Calculated properties

When rhombohedral Y₂O₃ (space group R3̄c) is calculated with DFT (r2SCAN), the hole effective mass in the ab plane is 3.4 m0 and the effective hole mass along the crystallographic c axis is 2.9 m0. When orthorhombic InCaCsO₃ (space group Cmcm) is calculated with DFT (r2SCAN), the effective hole mass along the crystallographic c axis is 0.94 m0 and the hole effective mass along the a axis is 1.4 m0.